Computed values

Calculations on InSiAsO₆ (space group No. 149) with r²SCAN+rVV10 yield a CB to CB+1 separation ΔE at the CBM k-point of 3.71 eV, a closest approach in energy of the top valence band to the next lower band around the VBM of 0.11 eV, a hole effective mass in the lightest direction of 1.56 mₑ, a hole effective mass in the heaviest direction of 8.23 mₑ, an absolute VBM offset between spin channels of 0.00 eV and a VB1–VB2 splitting at the VBM of 0.33 eV. Calculations on Sc₃Se₄(100) (space group No. 139) with RPBE yield a DFT-RPBE CO adsorption energy of -0.51 eV. With DFT-PBEsol, we obtain for CsCuSiTe₂S (space group No. 20) a rigidity modulus of 6 GPa and a tensile modulus of 16 GPa. With DFT (r2SCAN), we obtain for Nd₆Mg₂₃Si (space group No. 225) a density ρ of 3.17 g cm⁻³, an E_hull (compound itself excluded from the hull) of -8 meV atom⁻¹ and a DOS at E_F of 0.61 per eV per atom. With DFT (r2SCAN), we obtain for Sc₃CoGa₂ (space group No. 123) a calculated energy gap of 0.00 eV. With DFT (r2SCAN), we obtain for AlW₂O₆(211) (space group No. 136) an E_surf of 1.78 J/m². Calculations on RbHoO₂ (space group No. 166) with DFT (r2SCAN) yield a bulk modulus B_0 of 91 GPa. Calculations on Ir3ZnGa2 (space group P-3m1) with DFT (r2SCAN) yield a mean atomic volume of 13.7 Å³/atom. Calculations on Hg₂Al₄GeSiAs₈ (space group No. 5) with r²SCAN+rVV10 yield a mean atomic volume of 23.4 Å³/atom. Calculations on TaMoBC (space group No. 63) with DFT (r2SCAN) yield a bulk modulus B_0 of 331 GPa. Calculations on BaTaNiSe3 (space group Cmcm) with r²SCAN+rVV10 yield a net spin moment of 0.00 μB/atom. Calculations on BaRu₂As₂ (space group No. 129) with DFT (r2SCAN) yield a rigidity modulus of 41 GPa and a tensile modulus of 106 GPa. With hybrid DFT (HSE06), we obtain for Mg₆As₃P (space group No. 206) a calculated energy gap of 2.01 eV. Calculations on AlTi2VO6 (space group R3) with DFT (r2SCAN) yield a net spin moment of 0.00 μB/atom. Calculations on Li₃La₂As₃(101̄1) (space group No. 193) with r²SCAN+rVV10 yield an E_surf of 0.88 J/m². With DFT (r2SCAN), we obtain for CaBi₂O₄(110) (space group No. 15) an E_surf of 0.31 J/m². Calculations on the Li_Zn defect in Zn₂InPN₄ (space group No. 31) with r²SCAN, against HSE06's band edges yield a min(E_T − E_V, E_C − E_T) for the deepest defect level of 0.44 eV and an acceptor level above the VBM of 0.44 eV. With hybrid DFT (HSE06), we obtain for Bi₂Hf₃₁Ti₁₁O₈₈ (space group No. 1) a calculated energy gap of 1.75 eV. Calculations on V2O5 (space group Fdd2) with DFT (r2SCAN) yield a heat of formation of -2.43 eV atom⁻¹. Experiment gives V2O5 (orthorhombic, Pmmn) a formation enthalpy of -1551 kJ/mol (298 K). With DFT (r2SCAN), we obtain for La₃CuO(001) (space group No. 63) an E_surf of 0.76 J/m². Calculations on ZrSi₃S₈ (space group No. 14) with r²SCAN+rVV10 yield a calculated energy gap of 1.12 eV. With r²SCAN+rVV10, we obtain for Nb₄S₉ (space group No. 160) an E_exf per unit area of 14.5 meV Å⁻². With DFT (r2SCAN), we obtain for Nd₆Cu₁₆Al₇ (space group No. 225) (remark: 4f moments left out; the magnetic order is undecided) a net spin moment of 0.00 μB/atom. Calculations on CaHfN₂ (space group No. 129) with DFT (r2SCAN) yield a rigidity modulus of 34 GPa and a tensile modulus of 92 GPa.